Calculated properties

With r2SCAN meta-GGA, we obtain for La4Bi3Te in I4/mmm a formation energy from the elements of -1.5 eV atom⁻¹. Calculations on Ti2NbZn in I4/mmm, No. 139 with HSE06 hybrid DFT (remark: doubtful: it includes the strain energy of another functional's geometry) yield a formation energy from the elements of 0.0 eV atom⁻¹. With vdW-DF2, we obtain for Cu2HgSiTe3S in Cm, No. 8 a formation energy from the elements of -0.1 eV atom⁻¹. Calculations on HfWS4 in P21 with DFT (PBEsol) yield a formation energy from the elements of -0.9 eV atom⁻¹. Calculations on MgPdAu6 in Fmmm, No. 69 with DFT (PBEsol) yield a formation energy from the elements of -0.2 eV atom⁻¹. With DFT (PBEsol), we obtain for Na3CoO2 in P4_2/mnm, No. 136 a formation energy from the elements of -1.1 eV atom⁻¹. Calculations on Sc6Au5Ga in Cmmm, No. 65 with r²SCAN+SOC (remark: doubtful: it includes the strain energy of another functional's geometry) yield a formation energy from the elements of -0.9 eV atom⁻¹. With HSE06 hybrid DFT, we obtain for Au3In2Bi in Cmcm (remark: doubtful: it includes the strain energy of another functional's geometry) a formation energy from the elements of -0.2 eV atom⁻¹. With DFT-LDA, we obtain for TiMo2S5Se in Cm, No. 8 (remark: doubtful: it includes the strain energy of another functional's geometry) a formation energy from the elements of -1.1 eV atom⁻¹. Calculations on Cs2TeO2F4 in C2/m, No. 12 with DFT (PBEsol) yield a formation energy from the elements of -2.1 eV atom⁻¹. With r²SCAN+rVV10, we obtain for Hg3InGa2Te3I3 in P31m a formation energy from the elements of -0.5 eV atom⁻¹. Calculations on PbCdSnTe3 in Imm2, No. 44 with HSE06 hybrid DFT (remark: doubtful: it includes the strain energy of another functional's geometry) yield a formation energy from the elements of -0.4 eV atom⁻¹. Calculations on CdHg3STe3 in Amm2 with DFT (PBEsol) yield a formation energy from the elements of -0.2 eV atom⁻¹. With r2SCAN meta-GGA, we obtain for Ta2Co12AlGa in I4/mmm (remark: doubtful: it includes the strain energy of another functional's geometry) a formation energy from the elements of -0.1 eV atom⁻¹. Calculations on HfZrCu3 in Cmcm, No. 63 with r2SCAN meta-GGA yield a formation energy from the elements of -0.1 eV atom⁻¹. With WC, we obtain for RbNa2Au3Bi2 in R-3m, No. 166 (remark: doubtful: it includes the strain energy of another functional's geometry) a formation energy from the elements of -0.3 eV atom⁻¹. With r2SCAN meta-GGA, we obtain for Eu2Se3S in Imm2, No. 44 (remark: doubtful: it includes the strain energy of another functional's geometry) a formation energy from the elements of -1.5 eV atom⁻¹. With SCAN+rVV10, we obtain for Hf3AuGa3 in C2/m (remark: doubtful: it includes the strain energy of another functional's geometry) a formation energy from the elements of -0.6 eV atom⁻¹. Calculations on BaIr8P4 in I4/m, No. 87 with HSE06 hybrid DFT (remark: doubtful: it includes the strain energy of another functional's geometry) yield a formation energy from the elements of -0.7 eV atom⁻¹. With SevenNet-0 (machine-learned potential), we obtain for La3NdS4F4 in I4mm, No. 107 a formation energy from the elements of -3.1 eV atom⁻¹. Calculations on ZrSn3Te4S4 in P2/m, No. 10 with MACE-MPA-0 (machine-learned potential) (remark: doubtful: it includes the strain energy of another functional's geometry) yield a formation energy from the elements of -0.5 eV atom⁻¹. Calculations on Rb3RhCl5F in Cm with HSE06 hybrid DFT yield a formation energy from the elements of -1.8 eV atom⁻¹. With MS0, we obtain for NdPdGe2 in Cmcm (remark: doubtful: it includes the strain energy of another functional's geometry) a formation energy from the elements of -0.9 eV atom⁻¹. Calculations on Ca2NBr in R-3m with MACE-MPA-0 (machine-learned potential) yield a formation energy from the elements of -1.5 eV atom⁻¹. With DFT (PBEsol), we obtain for TaMoN in Cm, No. 8 (remark: doubtful: it relaxed to a cell whose proportions differ from the given one's by over 8%) a formation energy from the elements of -0.6 eV atom⁻¹. Calculations on Hf4NbMoN6 in Amm2, No. 38 with r2SCAN meta-GGA yield a formation energy from the elements of -1.5 eV atom⁻¹. With optPBE-vdW, we obtain for GaB4P4Sb in I-4, No. 82 (remark: doubtful: it includes the strain energy of another functional's geometry) a formation energy from the elements of -0.2 eV atom⁻¹. With SG4, we obtain for CsRb3Sc4S8 in R3m, No. 160 (remark: doubtful: it includes the strain energy of another functional's geometry) a formation energy from the elements of -1.7 eV atom⁻¹. Calculations on In5GaAsPSb4 in Cm with PET-MAD-S 1.6 (machine-learned potential) yield a formation energy from the elements of -0.3 eV atom⁻¹. Calculations on La2Ag3CuAl4 in P-4m2, No. 115 with HSE06 hybrid DFT yield a formation energy from the elements of -0.4 eV atom⁻¹. Calculations on NbPtGe in P-6m2, No. 187 with MS-PBEl (remark: doubtful: it includes the strain energy of another functional's geometry) yield a formation energy from the elements of -0.6 eV atom⁻¹. With PET-MAD-S 1.6 (machine-learned potential), we obtain for Y3PtPd2Sn3 in P-62m a formation energy from the elements of -1.0 eV atom⁻¹.